Simulation summary

When the aqueous oxidation of the Ge-Ge bond of GeF3-GeH3 (a cluster model of germanium) by peracetic acid (3 further explicit waters, etchant at 1 mol/L, multistep oxidation) is calculated with ωB97M-V/SMD//B3LYP-D4 (remark: this method missed its lab check; the change with temperature is unreliable; B3LYP-D4 and ωB97M-V disagree, so the saddle may be misplaced; ωB97M-V's barriers for Ge and SiGe are far above those from measured etch rates), the overall free-energy barrier ΔG‡ (80 °C, largest climb from the reactants or any earlier minimum) is 87.2 kJ/mol and the common logarithm of the transition-state theory (TST) rate per bond per second in 1 molar etchant at 80 °C is 0.0. When the aqueous cleavage of the Si-O bond of Si(OH)3-OAl(OH)2(H2O) (a cluster model of a silicate of Al) by water (helped by H3PO4) (3 further explicit waters, etchant at 1 mol/L, associative path) is calculated with ωB97M-V/SMD//B3LYP-D4 (remark: this method missed its lab check; the change with temperature is unreliable; the metal has fewer neighbors than in many solids, so may react far more easily than its film; the metal may hold too few waters; forms with a further bridge, which can be much lower, were left out), the overall free-energy barrier ΔG‡ (80 °C, largest climb from the reactants or any earlier minimum) is 75.0 kJ/mol, the common logarithm of the transition-state theory (TST) rate per bond per second in 1 molar etchant at 80 °C is 1.8, the overall free-energy barrier ΔG‡ (160 °C, largest climb from the reactants or any earlier minimum) is 92.2 kJ/mol and the common logarithm of the transition-state theory (TST) rate per bond per second in 1 molar etchant at 160 °C is 1.8. We ran ωB97M-V/SMD//B3LYP-D4 on the aqueous cleavage of the Si-H bond of SiH(SiH3)2-H (a cluster model of silicon) by OH⁻ (1 further explicit water, etchant at 1 mol/L, associative path) (remark: this method missed its lab check; the change with temperature is unreliable; with so few waters the separated reactants lie too high, so the etchant seems too reactive) and found that its overall free-energy barrier ΔG‡ (80 °C, largest climb from the reactants or any earlier minimum) is 48.9 kJ/mol and its common logarithm of the transition-state theory (TST) rate per bond per second in 1 molar etchant at 80 °C is 5.6. When the aqueous cleavage of the Si-F bond of Si(OH)F2-F by water (helped by HF) (3 further explicit waters, etchant at 1 mol/L, associative path) is calculated with ωB97M-V/SMD//B3LYP-D4 (remark: this method missed its lab check; the change with temperature is unreliable), the largest free energy barrier at 80 °C measured from the reactants or any preceding on- or off-pathway minimum is 67.9 kJ/mol and the common logarithm of the transition-state theory (TST) rate per bond per second in 1 molar etchant at 80 °C is 2.8. We ran ωB97M-V/SMD//B3LYP-D4 on Si–Cl scission by aqueous OH⁻ in Si(OSiH3)(OH)2-Cl (cluster model for residual chlorine in SiO2) (3 further explicit waters, etchant at 1 mol/L, direct path with no adduct) (remark: this method missed its lab check; the change with temperature is unreliable) and found that its overall free-energy barrier ΔG‡ (80 °C, largest climb from the reactants or any earlier minimum) is 46.3 kJ/mol and its common logarithm of the transition-state theory (TST) rate per bond per second in 1 molar etchant at 80 °C is 6.0. We ran ωB97M-V/SMD//B3LYP-D4 on F⁻-mediated splitting of SiH(GeH3)F-GeH3 (SiGe model cluster) at its Si–Ge bond under aqueous conditions (3 further explicit waters, etchant at 1 mol/L, associative path) (remark: this method missed its lab check; the change with temperature is unreliable; ωB97M-V's barriers for Ge and SiGe are far above those from measured etch rates) and found that its overall free-energy barrier ΔG‡ (80 °C, largest climb from the reactants or any earlier minimum) is 46.7 kJ/mol and its common logarithm of the transition-state theory (TST) rate per bond per second in 1 molar etchant at 80 °C is 6.0. We ran ωB97M-V/SMD//B3LYP-D4 on Si-Si bond cleavage in SiH2(OH)-Si(SiH3)3 (a cluster model of silicon) by F⁻ in aqueous solution (3 further explicit waters, etchant at 1 mol/L, associative path) (remark: this method missed its lab check; the change with temperature is unreliable; B3LYP-D4 and ωB97M-V disagree, so the saddle may be misplaced) and found that its overall free-energy barrier ΔG‡ (80 °C, largest climb from the reactants or any earlier minimum) is 50.9 kJ/mol and its common logarithm of the transition-state theory (TST) rate per bond per second in 1 molar etchant at 80 °C is 5.3. When the aqueous cleavage of the Si-N bond of Si(NH2)3-NH2 (a cluster model of silicon nitride) by H2O2 (keeping its O-O bond) (3 further explicit waters, etchant at 1 mol/L, associative path) is calculated with ωB97M-V/SMD//B3LYP-D4 (remark: this method missed its lab check; the change with temperature is unreliable; ωB97M-V's Si-N barriers are far below those from measured etch rates), the overall free-energy barrier ΔG‡ (80 °C, largest climb from the reactants or any earlier minimum) is 60.9 kJ/mol and the common logarithm of the transition-state theory (TST) rate per bond per second in 1 molar etchant at 80 °C is 3.9. When the aqueous cleavage of the Ga-N bond of Ga(OH)2(H2O)-NHGa(OH)2(H2O) (a cluster model of GaN) by NH3 (3 further explicit waters, etchant at 1 mol/L, a path on which the metal first binds the new group) is calculated with ωB97M-V/SMD//B3LYP-D4 (remark: this method missed its lab check; the change with temperature is unreliable; the metal has fewer neighbors than in many solids, so may react far more easily than its film; the metal may hold too few waters; ωB97M-V's barriers on metals are below measured ones; forms with a further bridge, which can be much lower, were left out), the overall free-energy barrier ΔG‡ (80 °C, largest climb from the reactants or any earlier minimum) is 57.7 kJ/mol and the common logarithm of the transition-state theory (TST) rate per bond per second in 1 molar etchant at 80 °C is 4.3. We ran ωB97M-V/SMD//B3LYP-D4 on H2PO4⁻ attack on a SiF3-OSiH3 cluster representing SiO2 with Si–O bond rupture in aqueous medium (3 further explicit waters, etchant at 1 mol/L, associative path) (remark: this method missed its lab check; the change with temperature is unreliable) and found that its overall free-energy barrier ΔG‡ (80 °C, largest climb from the reactants or any earlier minimum) is 32.9 kJ/mol, its common logarithm of the transition-state theory (TST) rate per bond per second in 1 molar etchant at 80 °C is 8.0, its overall free-energy barrier ΔG‡ (160 °C, largest climb from the reactants or any earlier minimum) is 46.8 kJ/mol and its common logarithm of the transition-state theory (TST) rate per bond per second in 1 molar etchant at 160 °C is 7.3. We ran ωB97M-V/SMD//B3LYP-D4 on the aqueous cleavage of the P-O bond of PO(OH)2-OSi(OH)3 (a cluster model of phosphosilicate glass) by water (helped by H3PO4) (3 further explicit waters, etchant at 1 mol/L, associative path) (remark: this method missed its lab check; the change with temperature is unreliable) and found that its overall free-energy barrier ΔG‡ (80 °C, largest climb from the reactants or any earlier minimum) is 110.4 kJ/mol, its common logarithm of the transition-state theory (TST) rate per bond per second in 1 molar etchant at 80 °C is -3.5, its overall free-energy barrier ΔG‡ (160 °C, largest climb from the reactants or any earlier minimum) is 129.4 kJ/mol and its common logarithm of the transition-state theory (TST) rate per bond per second in 1 molar etchant at 160 °C is -2.7. When Si–O bond cleavage in Si(OH)3-OB(OH)3⁻ (borosilicate glass cluster model) by H3PO4 in aqueous solution (3 further explicit waters, etchant at 1 mol/L, associative path) is calculated with ωB97M-V/SMD//B3LYP-D4 (remark: this method missed its lab check; the change with temperature is unreliable), the overall free-energy barrier ΔG‡ (80 °C, largest climb from the reactants or any earlier minimum) is 61.4 kJ/mol, the common logarithm of the transition-state theory (TST) rate per bond per second in 1 molar etchant at 80 °C is 3.8, the overall free-energy barrier ΔG‡ (160 °C, largest climb from the reactants or any earlier minimum) is 81.2 kJ/mol and the common logarithm of the transition-state theory (TST) rate per bond per second in 1 molar etchant at 160 °C is 3.2. We ran ωB97M-V/SMD//B3LYP-D4 on Si-Si bond cleavage in Si(SiH3)2(OH)-SiH3 (a cluster model of silicon) by F⁻ in aqueous solution (1 further explicit water, etchant at 1 mol/L, associative path) (remark: this method missed its lab check; the change with temperature is unreliable; B3LYP-D4 and ωB97M-V disagree, so the saddle may be misplaced; with so few waters the separated reactants lie too high, so the etchant seems too reactive) and found that its overall free-energy barrier ΔG‡ (80 °C, largest climb from the reactants or any earlier minimum) is 31.1 kJ/mol and its common logarithm of the transition-state theory (TST) rate per bond per second in 1 molar etchant at 80 °C is 8.3. When the Si(OH)3-NHSiH3 + H3O⁺ acid hydrolysis reaction in water (Si–N cleavage, silicon nitride cluster model) (3 further explicit waters, etchant at 1 mol/L, associative path) is calculated with ωB97M-V/SMD//B3LYP-D4 (remark: this method missed its lab check; the change with temperature is unreliable; ωB97M-V's Si-N barriers are far below those from measured etch rates), the overall free-energy barrier ΔG‡ (80 °C, largest climb from the reactants or any earlier minimum) is 54.5 kJ/mol, the common logarithm of the transition-state theory (TST) rate per bond per second in 1 molar etchant at 80 °C is 4.8, the overall free-energy barrier ΔG‡ (160 °C, largest climb from the reactants or any earlier minimum) is 71.8 kJ/mol and the common logarithm of the transition-state theory (TST) rate per bond per second in 1 molar etchant at 160 °C is 4.3. When the aqueous cleavage of the Ge-Ge bond of GeH3-GeH3 (a cluster model of germanium) by OH⁻ (3 further explicit waters, etchant at 1 mol/L, direct path with no adduct) is calculated with ωB97M-V/SMD//B3LYP-D4 (remark: this method missed its lab check; the change with temperature is unreliable; ωB97M-V's barriers for Ge and SiGe are far above those from measured etch rates), the overall free-energy barrier ΔG‡ (80 °C, largest climb from the reactants or any earlier minimum) is 113.8 kJ/mol and the common logarithm of the transition-state theory (TST) rate per bond per second in 1 molar etchant at 80 °C is -4.0. We ran ωB97M-V/SMD//B3LYP-D4 on the aqueous cleavage of the Si-C bond of SiF3-CH(SiH3)2 (a cluster model of SiC or SiCO) by HF2⁻ (3 further explicit waters, etchant at 1 mol/L, associative path) (remark: this method missed its lab check; the change with temperature is unreliable) and found that its overall free-energy barrier ΔG‡ (80 °C, largest climb from the reactants or any earlier minimum) is 104.5 kJ/mol and its common logarithm of the transition-state theory (TST) rate per bond per second in 1 molar etchant at 80 °C is -2.6. When Ge-H bond scission by HF in GeH(GeH3)2-H (a Ge model cluster) in water (4 further explicit waters, etchant at 1 mol/L, direct path with no adduct) is calculated with ωB97M-V/SMD//B3LYP-D4 (remark: this method missed its lab check; the change with temperature is unreliable; ωB97M-V's barriers for Ge and SiGe are far above those from measured etch rates), the overall free-energy barrier ΔG‡ (80 °C, largest climb from the reactants or any earlier minimum) is 153.3 kJ/mol and the common logarithm of the transition-state theory (TST) rate per bond per second in 1 molar etchant at 80 °C is -9.8. We ran ωB97M-V/SMD//B3LYP-D4 on the aqueous cleavage of the Si-O bond of Si(CH2SiH3)(OH)2-OSiH3 (a cluster model of a low-k film or a silane's monolayer) by OH⁻ (3 further explicit waters, etchant at 1 mol/L, associative path) (remark: this method missed its lab check; the change with temperature is unreliable) and found that its overall free-energy barrier ΔG‡ (80 °C, largest climb from the reactants or any earlier minimum) is 65.8 kJ/mol and its common logarithm of the transition-state theory (TST) rate per bond per second in 1 molar etchant at 80 °C is 3.1. When the aqueous cleavage of the Ge-Cl bond of Ge(OH)3-Cl by H2O2 (keeping its O-O bond) (3 further explicit waters, etchant at 1 mol/L, associative path) is calculated with ωB97M-V/SMD//B3LYP-D4 (remark: this method missed its lab check; the change with temperature is unreliable), the overall free-energy barrier ΔG‡ (80 °C, largest climb from the reactants or any earlier minimum) is 63.8 kJ/mol and the common logarithm of the transition-state theory (TST) rate per bond per second in 1 molar etchant at 80 °C is 3.4. We ran ωB97M-V/SMD//B3LYP-D4 on the aqueous cleavage of the Sb-O bond of Sb(OH)2-OSb(OH)2 (a cluster model of the native oxide of a III-V compound of Sb) by H2O2 (keeping its O-O bond) (3 further explicit waters, etchant at 1 mol/L, associative path) (remark: this method missed its lab check; the change with temperature is unreliable) and found that its overall free-energy barrier ΔG‡ (80 °C, largest climb from the reactants or any earlier minimum) is 88.1 kJ/mol and its common logarithm of the transition-state theory (TST) rate per bond per second in 1 molar etchant at 80 °C is -0.2. When the aqueous cleavage of the Sn-O bond of Sn(CH3)(OH)2-OSn(OH)2CH3 (a cluster model of a tin-oxo resist) by OH⁻ (3 further explicit waters, etchant at 1 mol/L, hydrolysis) is calculated with ωB97M-V/SMD//B3LYP-D4 (remark: this method missed its lab check; the change with temperature is unreliable; rough, as its top isn't a saddle; the metal has fewer neighbors than in many solids, so may react far more easily than its film; the metal may hold too few waters; ωB97M-V's barriers on metals are below measured ones; forms with a further bridge, which can be much lower, were left out), the overall free-energy barrier ΔG‡ (80 °C, largest climb from the reactants or any earlier minimum) is 33.5 kJ/mol and the common logarithm of the transition-state theory (TST) rate per bond per second in 1 molar etchant at 80 °C is 7.9. We ran ωB97M-V/SMD//B3LYP-D4 on the aqueous cleavage of the Ge-Ge bond of GeH2(GeH3)-GeH3 (a cluster model of germanium) by NH3 (3 further explicit waters, etchant at 1 mol/L, direct path with no adduct) (remark: this method missed its lab check; the change with temperature is unreliable; ωB97M-V's barriers for Ge and SiGe are far above those from measured etch rates) and found that its overall free-energy barrier ΔG‡ (80 °C, largest climb from the reactants or any earlier minimum) is 164.4 kJ/mol and its common logarithm of the transition-state theory (TST) rate per bond per second in 1 molar etchant at 80 °C is -11.5. When the reaction in which H2O2 oxidises the Ge–Ge bond of the germanium model fragment GeH2F-GeH3 in an aqueous medium (3 further explicit waters, etchant at 1 mol/L, multistep oxidation) is calculated with ωB97M-V/SMD//B3LYP-D4 (remark: this method missed its lab check; the change with temperature is unreliable; ωB97M-V's barriers for Ge and SiGe are far above those from measured etch rates), the overall free-energy barrier ΔG‡ (80 °C, largest climb from the reactants or any earlier minimum) is 140.2 kJ/mol and the common logarithm of the transition-state theory (TST) rate per bond per second in 1 molar etchant at 80 °C is -7.9. When the aqueous cleavage of the Sb-O bond of Sb(OH)2-OSb(OH)2 (a cluster model of the native oxide of a III-V compound of Sb) by HCl (3 further explicit waters, etchant at 1 mol/L, its parts already together, associative path) is calculated with ωB97M-V/SMD//B3LYP-D4 (remark: this method missed its lab check; the change with temperature is unreliable), the largest free energy barrier at 80 °C measured from the reactants or any preceding on- or off-pathway minimum is 29.1 kJ/mol and the per-bond log10 TST rate (rate in s⁻¹) for 1 M preassociated etchant at T = 80 °C is 8.6.